First-principles data

Calculations on the (0 0 1) face of monoclinic cobalt chromium selenide (CoCr2Se4) [C2/m] (16.3 Å thick film) with DFT (PBEsol) yield a magnetic moment of 0.97 Bohr magnetons per atom.

Calculations on the (11-20) face of hexagonal V4GaGeC2 [P-6m2] (7.3 Å thick film) with HSE06 hybrid DFT (remark: doubtful: it includes the strain energy of another functional's geometry) yield a surface energy σ of 2.72 J m⁻².